Simulation summary

formula	theory	distance to the nearest Mo atom (at its lowest site) [Å]	height above the clean surface's outermost atom (at its lowest site) [Å]	Bader charge (at its lowest site) [e]	magnitude of its Hirshfeld spin moment (at its lowest site) [μB]
lone Ti adatom on 3% biaxially compressed Mo(110)	r2SCAN+rVV10	2.54	2.01	0.79	1.16